## SrLu2O4 in Cmcm, put: donor, on: anion, density: saturated, kelvin: 300, level: hse06-edges
py-sc-fermi, on r2SCAN's energies with HSE06's band edges results
base-10 logarithm of the conduction-band electron concentration (cm⁻³) at T = 300 K: 17.2
common logarithm of the dissolved donor density N_D in atoms per cubic centimetre: 19.0
E_CBM − E_F (T = 300 K): 0.11 eV

## Ca3MgS4 in R-3m, put: donor, on: cation, density: saturated, kelvin: 300, level: hse06-edges
py-sc-fermi, on r2SCAN's energies with HSE06's band edges results
base-10 logarithm of the conduction-band electron concentration (cm⁻³) at T = 300 K: 16.7
common logarithm of the dissolved donor density N_D in atoms per cubic centimetre: 18.7
E_CBM − E_F (T = 300 K): 0.17 eV

## Ca2WO5 in P21/c
py-sc-fermi, on r2SCAN's energies with HSE06's band edges results
base-10 logarithm of the conduction-band electron concentration (cm⁻³) at T = 300 K: 5.7
E_CBM − E_F (T = 300 K): 0.87 eV